Computed values

Within r2SCAN+rVV10, RaPd2P in P4/nmm is found to have a heat of formation of -0.81 eV/atom. Rb2O2 in Immm was studied in r2SCAN+rVV10, where its heat of formation equals -1.19 eV/atom. Measurements on it find a formation enthalpy of -472 kJ/mol (298 K). cubic SrTiO3 in Pm-3m was studied in r2SCAN meta-GGA, where its heat of formation equals -3.45 eV/atom. In experiments on it, the formation enthalpy is -1672.4 kJ/mol (298 K). Within HSE06 hybrid DFT, Mg<sub>2</sub>CdAs<sub>2</sub> in P-3m1, No. 164 is found to have a heat of formation of -0.48 eV/atom. Within r2SCAN meta-GGA, SnMoO<sub>3</sub>F<sub>2</sub> in P1, No. 1 is found to have a heat of formation of -2.18 eV/atom. K<sub>2</sub>TeI<sub>4</sub> in P4/mmm, No. 123 was studied in r2SCAN+rVV10, where its heat of formation equals -0.98 eV/atom. Within r2SCAN meta-GGA, Mg<sub>2</sub>BiI in R-3m, No. 166 is found to have a heat of formation of -0.61 eV/atom. YZnSi in P-6m2, No. 187 was studied in r2SCAN meta-GGA, where its heat of formation equals -0.72 eV/atom.